Rh3Co4Ni in Pm (+2.25% shear deformation between [100] and [010]) was studied in DFT-PBEsol, where its net magnetization equals 1.1 μ_B/atom.
TaPtSi in Pnma was studied in DFT-HSE06, where its V/N equals 15 Å³ per atom.
CdHg2Zn2S5 in R3m was studied in AM05 (remark: doubtful: it includes the strain energy of another functional's geometry), where its enthalpy of formation equals -0.4 eV atom⁻¹.
Within DFT-HSE06, MgTiCl6 in R-3 is found to have a calculated electronic band gap of 3.2 eV.
Within DFT-r2SCAN, lead zirconate in R-3 (uniaxial strain ∥ [0001]: +1%) is found to have an average lateral strain of -0.084 %.
Au4AgCuAl2 in R-3m was studied in SCAN+rVV10 (remark: doubtful: it includes the strain energy of another functional's geometry), where its enthalpy of formation equals -0.4 eV atom⁻¹.
Mn2CoMg in F-43m was studied in MACE-MPA-0 (machine-learned potential) (remark: not the ground state), where its enthalpy of formation equals 0.2 eV atom⁻¹.
Within DFT-r2SCAN, MoRuCu in I4mm is found to have a near-Fermi-level density of states (DOS, window half-width ≈ 0.2 eV) of 0.892 states/eV per atom and a mean Fermi velocity ⟨vF⟩ of 2.581 10⁵ m/s.
Within DFT-HSE06, monoclinic indium germanate (ε_biax = -3.6% in the (100) plane) is found to have a calculated electronic band gap of 4.0 eV. Experiment gives unstrained In2Ge2O7 (C2/m) a band gap of 4.43 eV.
Mg2Sc2Mn in I4/mmm was studied in DFT-PBEsol, where its V/N equals 20 Å³ per atom.
HfSn3O8 in P2 (at 12 GPa) was studied in DFT-r2SCAN, where its V/N equals 11 Å³ per atom.
Ta7W in Cmmm (+2% strain along [100], no Poisson relaxation) was studied in OFR2, where its near-Fermi-level density of states (DOS, window half-width ≈ 0.2 eV) equals 1.258 states/eV per atom.